First-principles data

trigonal Hf$_2$ZrTiS$_8$ [P3m1, No. 156], neutral S vacancy (V$_\text{S}$) (site 6 of 8), supercell of 36 atoms by SCAN+rVV10 => net spin moment of the cell 1.972 μB, largest spin moment on one atom 0.571 μB
Y4Zn2Ge2AsN7 [Pm], far pair by r2SCAN meta-GGA => interaction energy of the pair (negative for attraction) 1.170 eV
monoclinic VCr$_4$Mo$_2$ [C2/m, No. 12] by BEEF-vdW => volume 13.1 Å³/atom
Al$_2$SbBi, (110)-oriented slab, thickness t ≈ 9 Å by HSE06 hybrid DFT => ionization potential 4.91 eV
Y7Co2Te2 [Imm2], Se substituting for Te (8-fold site), 1 in 6 by r2SCAN meta-GGA => density of states within about 0.4 eV of the Fermi level 0.843 states/eV per atom
rhombohedral Zr$_4$CuC$_2$N [R$\bar{3}$m, No. 166] by DFT (PBEsol) => formation energy -0.98 eV/atom
tetragonal Sc$_2$AgGa$_2$ (100) [P4/mbm, No. 127], 13.4 Å slab by HSE06 hybrid DFT => work function 3.73 eV
tetragonal SnGe$_4$Se$_3$Te$_2$ [I4mm, No. 107] by r2SCANh => computed band gap 0.68 eV
rhombohedral Cd$_5$Zn$_2$S$_6$Se [R3m, No. 160], neutral Cd-on-Zn antisite (Cd$_\text{Zn}$) (next to 4 S), 42-atom cell, chemical potentials of the pure elements by HSE06 hybrid DFT => formation energy 0.12 eV
orthorhombic CaZrO$_3$, Mo replacing Ca (Mo$_\text{Ca}$), 1-in-8 replacement by DFT (PBEsol) => net spin moment of the cell 4 μB, largest spin moment on one atom 2.254 μB
tetragonal Ag$_4$Al (110) [I4/m, No. 87], 4.5 Å slab by DFT-LDA => surface energy 1.60 J/m2
Fe$_5$Rh, (100)-oriented slab, thickness t ≈ 13 Å by r2SCAN meta-GGA => work function 3.69 eV
Ba2CaMgGe2 [Pmc21] by r2SCAN meta-GGA => hole mass (harmonic mean over directions) 0.507 m_e, energy of mixing from BaCaGe and BaMgGe in the Pnma structure 9.175 meV/atom
TiTa5Al2C4 [P-3m1] by r2SCAN-L => density of states within about 0.4 eV of the Fermi level 0.247 states/eV per atom
rhombohedral Ti$_4$C$_3$O [R$\bar{3}$m, No. 166], neutral N in an interstitial position (N$_\text{i}$), 32-atom cell, chemical potentials of the pure elements by MACE-MPA-0 (machine-learned potential) => formation energy 1.68 eV
tetragonal Sr$_2$CaBN$_3$ [P4/mmm, No. 123] by r2SCAN meta-GGA => electron effective mass 0.32 m_e